First-principles data

MgScInGa (Pmmm); PET-OMat-S (machine-learned potential); formation energy -0.38 eV per atom
TlCdRhF6 (P312, trigonal); r2SCAN; formation energy -2.06 eV per atom
NaKSe (P4/nmm, tetragonal); PET-OMat-S (machine-learned potential); formation energy -0.91 eV per atom
NaSbSSe (R3m); PET-OMAD-S (machine-learned potential); formation energy -0.63 eV per atom
K2NaRbAg2Bi2 (Pm, monoclinic); r2SCAN; formation energy -0.39 eV per atom
Mg4Zn3O7 (I4/mmm, tetragonal); r2SCAN+D3(BJ) (remark: doubtful: it includes the strain energy of another functional's geometry); formation energy -2.46 eV per atom
Fe4As3PTe4 (P1, triclinic); HSE06; formation energy -0.01 eV per atom
SiSbTe3 (R-3, rhombohedral); optB86b-vdW; formation energy -0.10 eV per atom
Mg6ZnSe3Te4 (R3m, rhombohedral); r2SCAN-L (remark: doubtful: it includes the strain energy of another functional's geometry); formation energy -1.07 eV per atom
ErMnIr4 (F-43m, cubic); r2SCAN (remark: not the ground state); formation energy -0.55 eV per atom
TaPt2S3Te2Se (Cm, monoclinic); rVV10; formation energy -0.49 eV per atom
TiMo2CN2 (I4mm, tetragonal); r2SCAN; formation energy -0.68 eV per atom
In2Al2N3As (Pmm2); LAK (remark: doubtful: it includes the strain energy of another functional's geometry); formation energy -0.50 eV per atom
Sr3PdAs4 (Immm, orthorhombic); rev-vdW-DF2; formation energy -0.91 eV per atom
Pd2Si (I4/mmm); PET-OMAD-S (machine-learned potential); formation energy -0.60 eV per atom [experiment: Pd2Si (P-62m): formation enthalpy = -240 kJ/mol (298 K)]
ZrTiAs2 (P-3m1); AM05; formation energy -0.88 eV per atom
CdZnSSe (P3m1, trigonal); r2SCAN+D3(BJ); formation energy -0.84 eV per atom
KTiF2BrCl (I4/mmm, tetragonal); BLYP (remark: doubtful: it includes the strain energy of another functional's geometry); formation energy -2.53 eV per atom
Rh2CuAl (P4/mmm, tetragonal); AM05 (remark: doubtful: it includes the strain energy of another functional's geometry); formation energy -0.51 eV per atom
BaMgIn2 (Fm-3m, cubic); optPBE-vdW; formation energy -0.30 eV per atom
NdFeSi3 (I4mm, tetragonal); SevenNet-0 (machine-learned potential); formation energy -0.63 eV per atom
Ti4C3N (Cmmm, orthorhombic); MACE-MPA-0 (machine-learned potential); formation energy -1.12 eV per atom
MoPt3Cu2 (P4/mmm); HSE06; formation energy -0.27 eV per atom
KSbTe2 (R3m); PET-MAD-S 1.6 (machine-learned potential); formation energy -0.63 eV per atom
SrLa2O4 (Fd-3m, cubic); BLYP (remark: doubtful: it includes the strain energy of another functional's geometry); formation energy -3.44 eV per atom
Zr2Au (C2/m); HSE06; formation energy -0.45 eV per atom
PbSnSSe (R-3m, rhombohedral); PBEsol; formation energy -0.50 eV per atom
aluminum tantalate (F-43m, cubic); PBEsol; formation energy -2.82 eV per atom
AcLaTl2Se4 (P2/m, monoclinic); optB86b-vdW (remark: doubtful: it includes the strain energy of another functional's geometry); formation energy -1.44 eV per atom
BaSrTa4O12 (P2/m, monoclinic); SOGGA; formation energy -3.02 eV per atom
CuSbS (Pmn2_1, orthorhombic); AM05 (remark: doubtful: it includes the strain energy of another functional's geometry); formation energy -0.09 eV per atom
B4PAs2Sb (Pmm2); r2SCAN; formation energy -0.02 eV per atom